Calculated properties

compound; space group; theory; result
sodium aluminum fluoride (Na₃AlF₆); #146; HSE06; calculated band gap 9.20 eV
LiEu2CuGe2; Imm2; PBE; "crystal density 6.46 g/cm³; ΔE vs. competing phases 87 meV/atom; cohesion energy 3.19 eV/atom; D(EF) 0.94 per eV per atom"
MnCo₂NiO₆; #146; r2SCAN+U; incompressibility 219 GPa
SiH₂F₂; #14; r2SCAN+D4; "lattice energy 32.6 kJ/mol; lattice energy without the van der Waals correction 19.0 kJ/mol"